Calculated properties

Sn3GeO8 (#47), -0.5% isotropic strain within the (001) plane by HSE06@PBE -> theoretical VBM–CBM gap 2.65 eV
Sn2Ge2SSe3 (#6), +2.4% [100] uniaxial strain, lateral dimensions fixed by mBJ (remark: doubtful: the k-points may have missed a band edge, or a crossing of bands) -> theoretical VBM–CBM gap 1.11 eV
Ga4N2PAs (#121), +3% isotropic strain within the (110) plane by r²SCAN -> theoretical VBM–CBM gap 0.00 eV
LiCuS (P63/mmc) by PBE -> theoretical VBM–CBM gap 0.76 eV [measured: LiCuS (phase not stated): optical gap 2.5 eV (forbidden direct transition assumed, sputtered film, optical transmission and reflection)]
Au2Mn2AsSb (#99) by PBEsol -> theoretical VBM–CBM gap 0.00 eV
Ce2TiO6 (#164) by LDA -> theoretical VBM–CBM gap 1.07 eV
NiHg4 (#229) by rev-vdW-DF2 -> theoretical VBM–CBM gap 0.00 eV
Ge2SbScTe5 (#156) by rSCAN -> theoretical VBM–CBM gap 0.35 eV
Hf2S3Se (#156) by GW (G0W0@PBE) -> theoretical VBM–CBM gap 1.24 eV
YCrO3 (Pnma), +3.6% shear strain between [100] and [001] by PBEsol (remark: not the ground state) -> theoretical VBM–CBM gap 0.94 eV
Pb2ZrSnO6 (I4/m) by HSE06@PBE -> theoretical VBM–CBM gap 3.36 eV
Sr2TiZrO6 (#225) by LAK -> theoretical VBM–CBM gap 3.13 eV